DFT results

a collision-limit estimate on CCSD(T)//PBE0-D3(BJ) gives the gas-phase reaction Sn(NMe2)2(OiPr)2 → Sn(NMe2)(OiPr)2 + NMe2 (remark: not checked against measurements; the program warned about an electronic state) a log10 of an upper bound on the high-pressure rate constant in s⁻¹ (200 °C) of -12.4, a log10 of an upper bound on the high-pressure rate constant in s⁻¹ (300 °C) of -6.6 and a log10 of an upper bound on the high-pressure rate constant in s⁻¹ (400 °C) of -2.5. a collision-limit estimate on ωB97M(2)//PBE0-D3(BJ) gives the gas-phase reaction Rh(iPr-amd)(CO)2 → Rh(iPr-amd)(CO) + CO (iPr-amd: N,N'-diisopropylacetamidinato) (remark: not checked against measurements) a log10 of an upper bound on the high-pressure rate constant in s⁻¹ (200 °C) of -6.6, a log10 of an upper bound on the high-pressure rate constant in s⁻¹ (300 °C) of -2.3 and a log10 of an upper bound on the high-pressure rate constant in s⁻¹ (400 °C) of 0.8. a collision-limit estimate on ωB97M(2)//PBE0-D3(BJ) predicts that the gas-phase reaction Li(iPr-amd) → Li + iPr-amd (iPr-amd: N,N'-diisopropylacetamidinato) (remark: not checked against measurements) has a log10 of an upper bound on the high-pressure rate constant in s⁻¹ (200 °C) of -23.8, a log10 of an upper bound on the high-pressure rate constant in s⁻¹ (300 °C) of -16.7 and a log10 of an upper bound on the high-pressure rate constant in s⁻¹ (400 °C) of -11.7. a collision-limit estimate on PBE0-D3(BJ) gives the gas-phase reaction Te(hmds)2 → Te(hmds) + hmds (hmds: bis(trimethylsilyl)amido) (remark: not checked against measurements) a log10 of an upper bound on the high-pressure rate constant in s⁻¹ (200 °C) of -3.1, a log10 of an upper bound on the high-pressure rate constant in s⁻¹ (300 °C) of 1.4 and a log10 of an upper bound on the high-pressure rate constant in s⁻¹ (400 °C) of 4.5. a collision-limit estimate on r2SCAN-D4//PBE0-D3(BJ) predicts that the gas-phase reaction LaCl2(NEt2) → LaCl2 + NEt2 (remark: not checked against measurements) has a log10 of an upper bound on the high-pressure rate constant in s⁻¹ (200 °C) of -19.3, a log10 of an upper bound on the high-pressure rate constant in s⁻¹ (300 °C) of -12.6 and a log10 of an upper bound on the high-pressure rate constant in s⁻¹ (400 °C) of -7.9. a collision-limit estimate on ωB97M-V//PBE0-D3(BJ) predicts that the gas-phase reaction InMe(OH)2 → In(OH)2 + Me (remark: not checked against measurements) has a log10 of an upper bound on the high-pressure rate constant in s⁻¹ (200 °C) of -11.6, a log10 of an upper bound on the high-pressure rate constant in s⁻¹ (300 °C) of -6.5 and a log10 of an upper bound on the high-pressure rate constant in s⁻¹ (400 °C) of -2.9. a collision-limit estimate on ωB97M(2)//PBE0-D3(BJ) gives the gas-phase reaction As(iBu)Cl2 → AsCl2 + iBu (remark: not checked against measurements) a log10 of an upper bound on the high-pressure rate constant in s⁻¹ (200 °C) of -9.6, a log10 of an upper bound on the high-pressure rate constant in s⁻¹ (300 °C) of -4.4 and a log10 of an upper bound on the high-pressure rate constant in s⁻¹ (400 °C) of -0.8. a collision-limit estimate on PBE0-D3(BJ) predicts that the gas-phase reaction PdBr2 → PdBr + Br (remark: not checked against measurements; a ground state's spin is unsure) has a log10 of an upper bound on the high-pressure rate constant in s⁻¹ (200 °C) of -4.3, a log10 of an upper bound on the high-pressure rate constant in s⁻¹ (300 °C) of -0.8 and a log10 of an upper bound on the high-pressure rate constant in s⁻¹ (400 °C) of 1.7. a collision-limit estimate on CCSD(T)//PBE0-D3(BJ) predicts that the gas-phase reaction SiI(OMe)3 → Si(OMe)3 + I (remark: not checked against measurements) has a log10 of an upper bound on the high-pressure rate constant in s⁻¹ (200 °C) of -21.3, a log10 of an upper bound on the high-pressure rate constant in s⁻¹ (300 °C) of -14.6 and a log10 of an upper bound on the high-pressure rate constant in s⁻¹ (400 °C) of -9.9. a collision-limit estimate on CCSD(T)//PBE0-D3(BJ) gives the gas-phase reaction AlMeF2 → AlMeF + F (remark: not checked against measurements) a log10 of an upper bound on the high-pressure rate constant in s⁻¹ (200 °C) of -55.6, a log10 of an upper bound on the high-pressure rate constant in s⁻¹ (300 °C) of -42.8 and a log10 of an upper bound on the high-pressure rate constant in s⁻¹ (400 °C) of -33.9. a collision-limit estimate on PBE0-D3(BJ) gives the gas-phase reaction SnI2 → SnI + I (remark: not checked against measurements; spin-orbit coupling is treated only roughly) a log10 of an upper bound on the high-pressure rate constant in s⁻¹ (200 °C) of -12.8, a log10 of an upper bound on the high-pressure rate constant in s⁻¹ (300 °C) of -7.8 and a log10 of an upper bound on the high-pressure rate constant in s⁻¹ (400 °C) of -4.3. a collision-limit estimate on r2SCAN-D4//PBE0-D3(BJ) predicts that the gas-phase reaction SbCl2(SMe) → SbCl2 + SMe (remark: not checked against measurements) has a log10 of an upper bound on the high-pressure rate constant in s⁻¹ (200 °C) of -7.8, a log10 of an upper bound on the high-pressure rate constant in s⁻¹ (300 °C) of -3.2 and a log10 of an upper bound on the high-pressure rate constant in s⁻¹ (400 °C) of 0.0. a collision-limit estimate on ωB97M-V//PBE0-D3(BJ) predicts that the gas-phase reaction LaCl2(OH) → LaCl2 + OH (remark: not checked against measurements) has a log10 of an upper bound on the high-pressure rate constant in s⁻¹ (200 °C) of -43.4, a log10 of an upper bound on the high-pressure rate constant in s⁻¹ (300 °C) of -32.9 and a log10 of an upper bound on the high-pressure rate constant in s⁻¹ (400 °C) of -25.5. a collision-limit estimate on ωB97M(2)//PBE0-D3(BJ) predicts that the gas-phase reaction WCl(OiPr)5 → W(OiPr)5 + Cl (remark: not checked against measurements) has a log10 of an upper bound on the high-pressure rate constant in s⁻¹ (200 °C) of -20.4, a log10 of an upper bound on the high-pressure rate constant in s⁻¹ (300 °C) of -13.8 and a log10 of an upper bound on the high-pressure rate constant in s⁻¹ (400 °C) of -9.1. a collision-limit estimate on r2SCAN-D4//PBE0-D3(BJ) predicts that the gas-phase reaction BF2(OH) → BF(OH) + F (remark: not checked against measurements) has a log10 of an upper bound on the high-pressure rate constant in s⁻¹ (200 °C) of -58.4, a log10 of an upper bound on the high-pressure rate constant in s⁻¹ (300 °C) of -45.2 and a log10 of an upper bound on the high-pressure rate constant in s⁻¹ (400 °C) of -35.9. a collision-limit estimate on ωB97M(2)//PBE0-D3(BJ) gives the gas-phase reaction Pt(hfac)2 → Pt(hfac) + hfac (hfac: hexafluoroacetylacetonato) (remark: not checked against measurements) a log10 of an upper bound on the high-pressure rate constant in s⁻¹ (200 °C) of -31.2, a log10 of an upper bound on the high-pressure rate constant in s⁻¹ (300 °C) of -21.7 and a log10 of an upper bound on the high-pressure rate constant in s⁻¹ (400 °C) of -15.1. a collision-limit estimate on CCSD(T)//PBE0-D3(BJ) predicts that the gas-phase reaction [Mg(vinyl)2]2 → 2 Mg(vinyl)2 (remark: not checked against measurements) has a log10 of an upper bound on the high-pressure rate constant in s⁻¹ (200 °C) of 3.9, a log10 of an upper bound on the high-pressure rate constant in s⁻¹ (300 °C) of 6.6 and a log10 of an upper bound on the high-pressure rate constant in s⁻¹ (400 °C) of 8.6. a collision-limit estimate on ωB97M(2)//PBE0-D3(BJ) predicts that the gas-phase reaction Nb(tBu)Cl4 → NbCl4 + tBu (remark: not checked against measurements) has a log10 of an upper bound on the high-pressure rate constant in s⁻¹ (200 °C) of 5.7, a log10 of an upper bound on the high-pressure rate constant in s⁻¹ (300 °C) of 8.1 and a log10 of an upper bound on the high-pressure rate constant in s⁻¹ (400 °C) of 9.8. a collision-limit estimate on PBE0-D3(BJ) gives the gas-phase reaction ReO3Me → ReO3 + Me (remark: not checked against measurements) a log10 of an upper bound on the high-pressure rate constant in s⁻¹ (200 °C) of -18.4, a log10 of an upper bound on the high-pressure rate constant in s⁻¹ (300 °C) of -11.9 and a log10 of an upper bound on the high-pressure rate constant in s⁻¹ (400 °C) of -7.4. a collision-limit estimate on PBE0-D3(BJ) predicts that the gas-phase reaction Ca(NEt2)2 → Ca(NEt2) + NEt2 (remark: not checked against measurements) has a log10 of an upper bound on the high-pressure rate constant in s⁻¹ (200 °C) of -10.3, a log10 of an upper bound on the high-pressure rate constant in s⁻¹ (300 °C) of -5.1 and a log10 of an upper bound on the high-pressure rate constant in s⁻¹ (400 °C) of -1.5. a collision-limit estimate on r2SCAN-D4//PBE0-D3(BJ) gives the gas-phase reaction SnMe3(NHtBu) → SnMe3 + NHtBu (remark: not checked against measurements) a log10 of an upper bound on the high-pressure rate constant in s⁻¹ (200 °C) of -10.3, a log10 of an upper bound on the high-pressure rate constant in s⁻¹ (300 °C) of -5.1 and a log10 of an upper bound on the high-pressure rate constant in s⁻¹ (400 °C) of -1.4. a collision-limit estimate on r2SCAN-D4//PBE0-D3(BJ) gives the gas-phase reaction AlMe2 → AlMe + Me (remark: not checked against measurements) a log10 of an upper bound on the high-pressure rate constant in s⁻¹ (200 °C) of -5.3, a log10 of an upper bound on the high-pressure rate constant in s⁻¹ (300 °C) of -1.4 and a log10 of an upper bound on the high-pressure rate constant in s⁻¹ (400 °C) of 1.3. a collision-limit estimate on r2SCAN-D4//PBE0-D3(BJ) predicts that the gas-phase reaction AlMe2Cl → AlMeCl + Me (remark: not checked against measurements) has a log10 of an upper bound on the high-pressure rate constant in s⁻¹ (200 °C) of -17.3, a log10 of an upper bound on the high-pressure rate constant in s⁻¹ (300 °C) of -11.2 and a log10 of an upper bound on the high-pressure rate constant in s⁻¹ (400 °C) of -6.8. a collision-limit estimate on r2SCAN-D4//PBE0-D3(BJ) predicts that the gas-phase reaction Rh(allyl)(CO)2 → Rh(allyl)(CO) + CO (remark: not checked against measurements) has a log10 of an upper bound on the high-pressure rate constant in s⁻¹ (200 °C) of -5.3, a log10 of an upper bound on the high-pressure rate constant in s⁻¹ (300 °C) of -1.2 and a log10 of an upper bound on the high-pressure rate constant in s⁻¹ (400 °C) of 1.6. a collision-limit estimate on ωB97M-V//PBE0-D3(BJ) predicts that the gas-phase reaction YHCl2 → YCl2 + H (remark: not checked against measurements) has a log10 of an upper bound on the high-pressure rate constant in s⁻¹ (200 °C) of -17.4, a log10 of an upper bound on the high-pressure rate constant in s⁻¹ (300 °C) of -11.6 and a log10 of an upper bound on the high-pressure rate constant in s⁻¹ (400 °C) of -7.5. a collision-limit estimate on ωB97M(2)//PBE0-D3(BJ) gives the gas-phase reaction PH2(hmds) → PH2 + hmds (hmds: bis(trimethylsilyl)amido) (remark: not checked against measurements) a log10 of an upper bound on the high-pressure rate constant in s⁻¹ (200 °C) of -17.9, a log10 of an upper bound on the high-pressure rate constant in s⁻¹ (300 °C) of -11.4 and a log10 of an upper bound on the high-pressure rate constant in s⁻¹ (400 °C) of -6.8. a collision-limit estimate on CCSD(T)//PBE0-D3(BJ) gives the gas-phase reaction Ca(EtCp)2 → Ca(EtCp) + EtCp (remark: not checked against measurements) a log10 of an upper bound on the high-pressure rate constant in s⁻¹ (200 °C) of -23.0, a log10 of an upper bound on the high-pressure rate constant in s⁻¹ (300 °C) of -15.4 and a log10 of an upper bound on the high-pressure rate constant in s⁻¹ (400 °C) of -10.1. a collision-limit estimate on r2SCAN-D4//PBE0-D3(BJ) gives the gas-phase reaction [Cd(OtBu)2]2 → 2 Cd(OtBu)2 (remark: not checked against measurements) a log10 of an upper bound on the high-pressure rate constant in s⁻¹ (200 °C) of 2.8, a log10 of an upper bound on the high-pressure rate constant in s⁻¹ (300 °C) of 5.9 and a log10 of an upper bound on the high-pressure rate constant in s⁻¹ (400 °C) of 8.1. a collision-limit estimate on ωB97M(2)//PBE0-D3(BJ) gives the gas-phase reaction BMe2(nBu) → BMe2 + nBu (remark: not checked against measurements) a log10 of an upper bound on the high-pressure rate constant in s⁻¹ (200 °C) of -26.9, a log10 of an upper bound on the high-pressure rate constant in s⁻¹ (300 °C) of -18.7 and a log10 of an upper bound on the high-pressure rate constant in s⁻¹ (400 °C) of -12.9. a collision-limit estimate on ωB97M-V//PBE0-D3(BJ) predicts that the gas-phase reaction TaO(NMe2)3 → TaO(NMe2)2 + NMe2 (remark: not checked against measurements) has a log10 of an upper bound on the high-pressure rate constant in s⁻¹ (200 °C) of -21.8, a log10 of an upper bound on the high-pressure rate constant in s⁻¹ (300 °C) of -14.5 and a log10 of an upper bound on the high-pressure rate constant in s⁻¹ (400 °C) of -9.4. a collision-limit estimate on r2SCAN-D4//PBE0-D3(BJ) gives the gas-phase reaction InMe2(NEtMe) → InMe2 + NEtMe (remark: not checked against measurements) a log10 of an upper bound on the high-pressure rate constant in s⁻¹ (200 °C) of -6.3, a log10 of an upper bound on the high-pressure rate constant in s⁻¹ (300 °C) of -1.8 and a log10 of an upper bound on the high-pressure rate constant in s⁻¹ (400 °C) of 1.4. a collision-limit estimate on ωB97M(2)//PBE0-D3(BJ) gives the gas-phase reaction TiF4(OMe2) → TiF4 + Me2O (remark: not checked against measurements) a log10 of an upper bound on the high-pressure rate constant in s⁻¹ (200 °C) of 10.4, a log10 of an upper bound on the high-pressure rate constant in s⁻¹ (300 °C) of 11.6 and a log10 of an upper bound on the high-pressure rate constant in s⁻¹ (400 °C) of 12.5.